DFT results

the reaction MoH2Cp2(g) + 10 H2O2(g) → Mo(s) + 10 CO2(g) + 16 H2(g) was studied in RPBE//rev-vdW-DF2 (remark: this method missed its lab check, putting depositions too far uphill), where its ΔE_rxn (electronic) equals -27.85 eV, its free energy change of the reaction at 200 °C, 1 bar of each gas equals -39.07 eV, its free energy change of the reaction at 300 °C, 1 bar of each gas equals -40.82 eV and its free energy change of the reaction at 400 °C, 1 bar of each gas equals -42.60 eV.